Simulation summary

Fe3CoPd4Mn4Ni4 (No. 10); PET-OMat-S (machine-learned potential); shear modulus (Hill average): 52.78 GPa; Young's modulus (Hill average): 135.0 GPa; highest zone-centre vibration of the computed cell: 288.4 cm⁻¹; energy of mixing from CoPdMnNi and FePdMnNi in the R-3m structure: -7.427 meV/atom; Poisson's ratio (Hill average): 0.279; longitudinal speed of sound in a polycrystal: 4.379 km/s
H6AsNO4 (I-42d), Si substituting for As, 1 in 4; DFT (r2SCAN); net spin moment of the cell: 1 μB
NbPdSi(10-10) surface (No. 189), 14.8 Å thick; hybrid DFT (HSE06); work function: 4.31 eV
SrRhGa(100) surface (No. 129), 13.1 Å thick; DFT (r2SCAN) (remark: doubtful); density of states within about 0.2 eV of the Fermi level: 0.555 states/eV per atom
Ti3TaC (No. 12), O_C, site fraction 1/6; r2SCAN+rVV10; density of states within about 0.4 eV of the Fermi level: 0.863 states/eV per atom
TiSiNbGe3 (No. 5); PET-OMat-S (machine-learned potential); lowest optical phonon at the zone centre (negative if imaginary): 112.1 cm⁻¹
MnC2N2S2 (No. 2), neutral N_C, 28-site supercell; r2SCAN+rVV10; net spin moment of the cell: 1 μB; largest spin moment on one atom: 4.410 μB
MoSnSe4 (No. 59); PET-OMAD-S (machine-learned potential) (remark: doubtful: it includes the strain energy of another functional's geometry); formation energy: -0.27 eV per atom
Mg2CdZnO4(010) surface (No. 8), 5.0 Å thick; DFT (r2SCAN); calculated band gap: 2.21 eV
MgSc4AgZn2 (No. 166); DFT (r2SCAN); lattice constant a: 4.823 Å; lattice constant c: 23.67 Å
Pb2SnS2Te(10-10) surface (No. 164), 3.7 Å thick; DFT (r2SCAN) (remark: doubtful: the cell's symmetry or starting geometry may have kept it from a lower structure); surface energy: 0.45 J/m²
ZrRhAl5 (No. 123); PET-MAD-S 1.6 (machine-learned potential); shear modulus (Hill average): 70.70 GPa; Young's modulus (Hill average): 173.9 GPa; elastic constant C11: 215.9 GPa; elastic constant C12: 46.48 GPa; elastic constant C13: 57.59 GPa; elastic constant C33: 210.3 GPa
MgPb3S4(11-20) surface (No. 166), 4.0 Å thick; hybrid DFT (HSE06); electron affinity: 2.49 eV
Ba2ScO4 (I4/mmm), (100) surface, 4.1 Å film; DFT (PBEsol); density of states within about 0.2 eV of the Fermi level: 1.061 states/eV per atom
Y6SbP2Se3 (No. 2), Cl_P, site fraction 1/6; DFT (PBEsol); density of states within about 0.4 eV of the Fermi level: 0.360 states/eV per atom
GaAl3N2P2 (No. 156); HISS; calculated widest gap near the Fermi level: 0.464 eV; calculated gap between filled and empty levels: 0.464 eV
Hg2Ge2P3As (No. 5); DFT (r2SCAN); volume: 23.2 Å³ per atom
Pb2ZrTiO6 (No. 99), neutral V_O (next to 2 Ti), relative to the pure elements, supercell of 30 atoms; LAK (remark: doubtful: it includes the strain energy of another functional's geometry); formation energy: 5.28 eV
ordered Mg0.5Hg0.5O(001) surface (No. 15), 10.7 Å thick; DFT (r2SCAN); electron affinity: 3.39 eV
BaYF5 (No. 15), La_Y, site fraction 1/4; DFT-LDA (remark: doubtful: it includes the strain energy of another functional's geometry); substitution energy: 0.55 eV
Mg2Zn5STe6 (No. 160), neutral Zn_Mg (next to 1 S and 3 Te), relative to the pure elements, supercell of 42 atoms; DFT (PBEsol); formation energy: 0.82 eV
YbZnPb, slab model of the (10-10) surface, thickness of about 8 Å, with substitution of the outermost Zn by Cd; DFT (PBEsol); calculated band gap: 0.00 eV
Y3Ag2In (P4/mmm), (101) surface, 13.7 Å film; DFT (r2SCAN); surface energy: 1.23 J/m²
MgCd2Zn2O5 (No. 8); DFT (PBEsol); calculated widest gap near the Fermi level: 0.378 eV; calculated gap between filled and empty levels: 0.378 eV